1. fluorinated monoclinic HfO2(-111), with 18.3 F per nm², Ta atom (bonded to 5 Cl, and to F of the surface) of intact adsorbed TaCl5, coverage 0.76 per nm²: r²SCAN+rVV10 (remark: the surface is metastable, as it has a lower form; partly dissociated, with a bond stretched by over 18%; a bond of the surface opens) shortest Ta-Cl bond distance 2.24 Å, longest Ta–Cl bond length 2.74 Å, r(Ta_ads–F_surf) 2.07 Å, z coordinate relative to the highest non-hydrogen atom of the slab without adsorbate 2.1 Å
2. GaAs(110) (clean surface), Ta atom (bonded to 5 Cl, and to As of the surface) of intact adsorbed TaCl5, coverage 0.74 per nm²: r²SCAN+rVV10 shortest Ta-Cl bond distance 2.29 Å, longest Ta–Cl bond length 2.42 Å, r(Ta_ads–As_surf) 2.79 Å, z coordinate relative to the highest non-hydrogen atom of the slab without adsorbate 2.3 Å